Calculated properties

Task: estimate the r2SCAN meta-GGA result for γ′-trinickel aluminide (space group Pm-3m).
Answer: net magnetic moment μ 0.2 μ_B/atom
As measured, it has a saturation moment per atom of 0.0575 μB (L12).

Task: estimate the r²SCAN+rVV10 result for BiSbS (space group C2/m).
Answer: E_f -0.2 eV atom⁻¹